Computed values

Calculations on Zn interstitial in a-W50Si20N30 (largest interstitial voids as initial sites, relaxed, arithmetic mean over sites) with PBEsol on r2SCAN geometries (remark: the same calculation in r2SCAN missed its lab check; a learned potential made the glass; other atoms move most in some hops; some hops end in hardly any well; the glass settled further at some sites; single hops understate the barrier to diffusion) yield a lowest hopping barrier (single jump) of 1.56 eV and an E_sol at the TS of the minimum-barrier hop (vs. bulk Zn) of 2.10 eV.
With RPBE, we obtain for a threefold-coordinated Si with two O and one Si neighbours and an unpaired dangling bond, near the SiO2/Si(110) interface (1.4 Å into the amorphous SiO2 from interface 1, total charge 0, reaction: Si-Cl + H2O → Si-OH + HCl) (remark: one path at one site in one model; not checked against measurements) an initial-state energy E_IS referenced to the isolated neutral passivated dangling bond and H2O(g) of 0.48 eV and an E_final − [E(isolated neutral passivated site) + E(H2O, gas)] of 0.38 eV.
With r2SCAN, we obtain for Ga hopping between interstitial positions in W2C (P-31m, No. 162) a Bader charge of Ga in the lowest-energy configuration of 0.01 e, a Ga magnetic moment in the lowest-energy configuration of 0 Bohr magnetons, a relaxation volume in the lowest-energy state of 13.1 Å^3, a minimum Ga-C distance in the ground state of 2.28 angstrom and a minimum Ga-W distance in the ground state of 2.45 angstrom.
Calculations on the reaction P=O + H2 → P(H)-OH of one molecule with one P=O bond in phosphosilicate glass with one P to eight Si (modelled as Si32P4O74) (lowest found in a search over such bonds) with PBE0-D3(BJ) on r2SCAN+rVV10 geometries (remark: barely checked against measurements; the glass is a bond-switching model; probably about 0.2 eV too low, to judge by coupled cluster on molecules) yield a ΔE‡ (relative to the separated gas molecule and glass) of 1.54 eV.
Calculations on an ordered monolayer of the thiol C12H23F3S (R-SH → RS* + H*, R = 12,12,12-trifluorododecyl, H* on a surface anion) on bare wurtzite ZnO(10-10) (2.39 molecules per nm², 2 per cell) with rev-vdW-DF2 (remark: this kind of calculation missed its lab check; such tilts were far too large) yield a tail tilt ⟨θ⟩ from the surface normal of 64 degrees.
Calculations on a vanadium-for-Cd substitution in wurtzite CdSe with HSE06 (remark: this method missed its lab check) yield an upper limit of the stable charge-state range of 1 e and a lowest thermodynamically stable charge state of 0.00 e.
With DD-RSH-CAM, we obtain for a K-for-Si substitution (K_Si) in zircon-type ZrSiO4 a lowest thermodynamically stable charge state of -3 e.
Calculations on a single Zn adatom on the Cu(100) surface with transition-state theory on r2SCAN+rVV10 (remark: this method missed its lab check on barriers) yield a rate constant k_hop(25 °C) per path, easiest direction of 1.3e+06 s⁻¹, a rate constant k_hop(100 °C) per path, easiest direction of 2.5e+07 s⁻¹, a rate constant k_hop(250 °C) per path, easiest direction of 7.6e+08 s⁻¹ and a rate constant k_hop(400 °C) per path, easiest direction of 5.1e+09 s⁻¹.
With r2SCAN molecular dynamics, we obtain for one impact of a neutral 25 eV Ar atom on H-passivated Si(111) (one H per top Si) after 7.8 per nm² of H-to-Cl exchange (normal incidence aimed 1.72 Å from Cl and 1.72 Å from Si, the first 2.1 Å above the top and the second at the top, slab at 0 K, host's highest atom as depth zero with negative values above it) (remark: one trajectory, not a mean) a slab kinetic energy at 1.2 fs of 0.00 eV, a slab kinetic energy at 7.1 fs of 0.00 eV, a slab kinetic energy at 13 fs of 0.00 eV, a slab kinetic energy at 19.1 fs of 0.12 eV, a slab kinetic energy at 24.3 fs of 0.82 eV and a slab kinetic energy at 25.7 fs of 1.19 eV.
With PBEsol with a finer k-mesh on r2SCAN+rVV10 geometries, we obtain for a short-circuited Ru(0001)/HfO2(111)/Ru(0001) capacitor with a polar Pca2_1 film (6 cation planes thick, hcp Ru strained to fit the film, abrupt single-domain model, polarization counted from cubic fluorite, with 1/2 H added for each outermost cation at its top interface) (remark: not checked against measurements) an energy difference between polarization states (up minus down) of -0.16 J/m^2.
Calculations on the reaction Ni* + TMEDA(g) → Ni(TMEDA)* (TMEDA = tetramethylethylenediamine) at a top Ni atom (originally bonded to 5 F) on NiF2 (110) surface (1.20 nm² slab cell) with HSE06-D3(BJ)//r2SCAN+rVV10 (remark: not checked against measurements) yield a ligand uptake energy (negative = exothermic) of -2.68 eV.
With HSE06 on r2SCAN geometries, we obtain for an O atom (bonded to 3 In; 2.85 Å from the defect) at an O vacancy holding one H (charge +1; as H on metal; the missing O was bonded to 3 In and 1 Ga; nearest metals Ga at 1.7 Å, In at 2.4 Å, In at 2.4 Å, In at 2.8 Å and Zn at 3.5 Å) in a-InGaZnO (In:Ga:Zn = 5:1:6) (remark: such values missed their lab check; a learned potential made the glass) a ¹⁷O NMR quadrupolar coupling parameter C_Q of 5.55 MHz.
With rev-vdW-DF2, we obtain for the band of the antisymmetric Mo-Cl stretch of Cl bonded to Mo (one mode per cell) at the reacting site before the step O-MoCl4* + SiH4 → O-MoHCl3* + SiH3Cl (earlier: MoCl5 binds at O-H and loses Cl as HCl) on Q³ α-cristobalite SiO2(101) surface (4.9 SiOH nm⁻²) (1.6 nm² per periodic cell) an average bond length for the stretching mode of 2.254 angstrom.
With r2SCAN+rVV10, we obtain for a C atom (bonded to H and 2 C, and to Al of the surface; C-C 1.41 to 1.48 Å, C-surface Al 2.14 Å) of adsorbed Pt(MeCp)Me3 (with a ligand detached from its metal) on clean AlN(10-10) slab (surface concentration Γ = 1.08 nm⁻²) (remark: partly dissociated, with a bond stretched by over 18%) a bond length d(C-H) of 1.09 angstrom and a z − z(top heavy atom of the adsorbate-free surface) of 1.9 angstrom.
With HSE06 on r2SCAN+rVV10 geometries, we obtain for rock salt ZnO with Se on 2.08% of the anion sites (stress-free, Zn48O47Se cell) (remark: the same calculation in r2SCAN+rVV10 missed its lab check) a total energy relative to the wurtzite structure of 293.2 meV per formula unit.
With rev-vdW-DF2, we obtain for dissociation of adsorbed SiH2I2 into SiH2I* and I* on Si-terminated NbSi2(10-12) bearing 7.8 CH3O per nm² (slab cell with a surface area of 1.53 nm²) (remark: this method missed its lab check on clean surfaces' barriers; the surface itself rearranges; it may split as it lands; the saddle has no imaginary mode on a rigid slab; the layer rearranges into a higher form than its reference, and a lower one may exist) an E_a from the adsorbed reactant of 2.84 eV.
With HSE06 on r2SCAN+rVV10 geometries, we obtain for a parallel bilayer of CdI2-type ZnCl2 on GaS in AbbA CaB stacking (sites labeled bottom to top, uppercase for anions and lowercase for cations, strained to the same lattice parameter) (remark: not checked against measurements) a calculated E_gap of 3.26 eV.
Calculations on the reaction Ge-H* + ZrCl4 → Ge-Cl* + ZrHCl3 (ligand's swap with surface hydrogen) on Ge(100) (2×1) surface with two H per dimer, one on each dimer atom (in-plane supercell area 1.28 nm²) with transition-state theory on r2SCAN+rVV10 (remark: not checked against measurements; the products lie above the transition state) yield a log rate (base 10, s⁻¹ per free site) with the gas at 1 Torr as the initial state, at 100 °C of -8.5, a log rate (base 10, s⁻¹ per free site) with the gas at 1 Torr as the initial state, at 200 °C of -6.5, a log rate (base 10, s⁻¹ per free site) with the gas at 1 Torr as the initial state, at 300 °C of -5.2, a log rate (base 10, s⁻¹ per free site) with the gas at 1 Torr as the initial state, at 400 °C of -4.2, a common logarithm of the rate constant in s⁻¹ for the adsorbed reactant to cross the barrier at 100 °C of -4.0 and a common logarithm of the rate constant in s⁻¹ for the adsorbed reactant to cross the barrier at 200 °C of -0.5.
Calculations on cleavage along the (111) plane of AlP (F-43m, No. 216) (fracture surfaces ending in Al and P layers respectively, originally 2.37 Å apart) with r2SCAN yield a cohesive stress at a rigid separation of 1.05 Å of 19.3 GPa, a cohesive stress at a rigid separation of 1.4 Å of 15.7 GPa, a cohesive stress at a rigid separation of 1.9 Å of 8.02 GPa, a cohesive stress at a rigid separation of 2.6 Å of 3.33 GPa and a cohesive stress at a rigid separation of 3.6 Å of 0.67 GPa.
With HSE06 on r2SCAN geometries, we obtain for a Ga atom (bonded to 4 O; 2.85 Å from the defect) at interstitial H (charge +1; as a hydroxyl; nearest metals Ga at 2.4 Å, Zn at 2.5 Å, Zn at 2.6 Å, Zn at 2.8 Å and Ga at 2.9 Å) in amorphous gallium-zinc oxide (1:2 Ga:Zn) (remark: such values missed their lab check; a learned potential made the glass; includes a lasting rearrangement of the glass) a ⁷¹Ga quadrupole coupling constant (C_Q) of 10.2 MHz.
Calculations on gaseous PCl2(NCO) (name: dichloro(isocyanato)phosphine) with binary-encounter-Bethe (BEB) theory on G0W0 levels//ωB97X-D3(BJ) (remark: not checked against measurements) yield a total ionization cross section at an incident electron energy of 12 eV of 0.244 Å², a total ionization cross section at an incident electron energy of 15 eV of 1.67 Å², a total ionization cross section at an incident electron energy of 20 eV of 4.73 Å², a total ionization cross section at an incident electron energy of 30 eV of 9.29 Å², a total ionization cross section at an incident electron energy of 50 eV of 13.2 Å² and a total ionization cross section at an incident electron energy of 70 eV of 14.1 Å².
With r2SCAN+rVV10 on rev-vdW-DF2 geometries, we obtain for an ordered monolayer of the thiol C8H18S (R-SH → RS* + H*, R = octyl, H* on a surface anion) on unmodified RuO2 (110) surface (packing density 3.4 molecules/nm², 2 per supercell) (remark: not checked against measurements; r2SCAN+rVV10's magnetism here may be an artefact) a Φ_bare of 5.61 eV.
Calculations on an O atom (bonded to 1 Ga and 3 Zn; 2.56 Å from the defect) at interstitial H (charge -1; as a hydroxyl; nearest metals Zn at 2.4 Å, Zn at 2.4 Å, Zn at 2.4 Å, Ga at 2.6 Å and In at 2.7 Å) in a-InGaZnO (In:Ga:Zn = 1:3:2) with r2SCAN (remark: not checked against measurements; a learned potential made the glass; metals trap two of the electrons, and in HSE06 such forms are almost never as stable as charge +1; includes a lasting rearrangement of the glass; without the cell's charged background, about 0.2 eV higher per unit of positive charge; with the core hole its sign may differ) yield an initial-state O 1s core-level binding energy shift relative to the O average in the defect-free film of 0.03 eV and an O 1s binding energy shift in the initial-state approximation, relative to the same atom without the defect of -0.34 eV.
Calculations on Nb diffusion along the coincidence interface of Rh(111) with Ti-terminated TiN(111) (matched at 16:13 surface cells, rotated by 13.9°, TiN strained by -0.4% and -0.4%) with r2SCAN (remark: this method missed its lab check; an idealized interface) yield an E(substitutional Nb) − E(most stable Nb state there) of 0.00 eV.
Calculations on a short-circuited metal-insulator-metal stack (metal: Pt(111), insulator: wurtzite Al0.67Sc0.33N(0001)) (8 cation planes thick, ordered alloy with zigzag chains of the rarer cation, fcc Pt strained to fit the film, abrupt single-domain model, polarized from bottom to top, with one N vacancy in the layer of cation plane 2 from the bottom, one per 55 Å², neutral cell, planes counted from the interface that the polarization points away from) with r2SCAN+rVV10 (remark: not checked against measurements) yield an average Bader charge of the cations in cation plane 1 of 2.21 e, an average Bader charge of the cations in cation plane 2 of 2.00 e, an average Bader charge of the cations in cation plane 3 of 2.23 e, an average Bader charge of the cations in cation plane 4 of 2.23 e, an average Bader charge of the cations in cation plane 5 of 2.23 e and an average Bader charge of the cations in cation plane 6 of 2.23 e.
With DD-PBE0 on HSE06 geometries, we obtain for N on O's site next to Sc on Hf's site in monoclinic HfO2 (P21/c) (charge -1, spin 1/2, on the O site with 4 Hf at a mean 2.20 Å, about C1 symmetry, nucleus: O with 3 Hf at 2.11 to 2.23 Å and 1 Sc at 2.22 Å, 2.75 Å from the atom with the most spin) (remark: this charge is never the stable one) an isotropic ¹⁷O hyperfine constant A_iso of -9.03 MHz, a uniaxial hyperfine constant b of the oxygen-17 nucleus (A∥ = a + 2b) of -4.78 MHz, a ¹⁷O quadrupole coupling constant of -0.77 MHz and an atomic spin population (Voronoi partitioning) of 0.026 electrons.
With RPBE ΔSCF on r2SCAN+rVV10 geometries, we obtain for a surface Ta atom (bonded to 5 N, and to N of the adsorbate; 0.6 Å below the adsorbate-free surface's top heavy atom; one of 2 alike) beside intact adsorbed SiH(NMe2)3 on bare cubic TaN(100), distorted (coverage 0.65 per nm²) (remark: its lab check passed, but had no case like this; the thin slab distorts; the surface is metastable, as it has a lower form; the slab is probably too thin, so it may be 0.4 eV off; its calibration, in a metal, may not carry over) a Ta 4f7/2 core-level binding energy relative to E_F (calibrated against one experimental peak) of 23.66 eV.
Calculations on Au on Mg's site in MgO (Fm-3m) (net spin 2 μB at charge +1 and 1 μB at charge 0) with r2SCAN (remark: the spin is unsure; the carrier changes its orbital on the way; from an extrapolated curve; such barriers missed their lab check, and real ones can be far lower) yield a classical electron-capture energy barrier from the crossing of the configuration-coordinate curves, initial charge +1 of 1.41 eV.
With rev-vdW-DF2, we obtain for the band of the Ga-O stretch of OH bonded to Ga (one mode per cell) at the reacting site before the step O-H* + Si2Cl6 → O-Si(SiCl3)Cl2* + HCl (SiCl3 = trichlorosilyl) on amorphous InGaZnO4 surface with 6.9 OH groups per nm² (1.2 nm² per periodic cell) (remark: one small patch, and a learned potential made the glass) an average bond length for the stretching mode of 1.807 angstrom.
Calculations on an Al vacancy near the interface of Si3N4 on the polar faces of Al0.25Ga0.75N (3.2 Å into the Al0.25Ga0.75N from interface 1, the metal face, (0001), of Al0.25Ga0.75N against Si3N4, at a site bonded to 4 N) with HSE06 (remark: one site in one model; a broken-symmetry spin state; this method missed its lab check) yield an optical (vertical) defect level for charge +1 → 0, referenced to the valence band edge of Al0.25Ga0.75N of 1.37 eV, a Franck-Condon relaxation energy in charge state 0 after the vertical transition from +1 of 0.47 eV, an optical (vertical) defect level for charge 0 → +1, referenced to the valence band edge of Al0.25Ga0.75N of 0.38 eV, a Franck-Condon relaxation energy in charge state +1 after the vertical transition from 0 of 0.52 eV and a mass-weighted structural difference between the equilibrium geometries in charge states +1 and 0 of 2.0 amu^½ Å.
With r2SCAN+rVV10, we obtain for antipolar o-HfO2 (Pbca) with 9.38% of cation sites occupied by Al and 9.38% by P (zero pressure, one Hf26Al3P3O64 SQS) a volume per cation site of 32.59 Å^3.
Calculations on a Si atom (in a molecule with no bond to the surface; bonded to O and 3 C) of intact adsorbed SiMe3(OEt) on hydroxylated α-Al2O3 (0001) facet with bridge-bonded OH at a surface concentration of 15.3/nm² (surface concentration Γ = 0.73 nm⁻²) with PBEsol ΔSCF on r2SCAN+rVV10 geometries (remark: not checked against measurements) yield a core-level Si 2p3/2 binding-energy shift (relative to Si bonded to O and 3 C in gaseous SiMe3(OEt)) of -0.56 eV.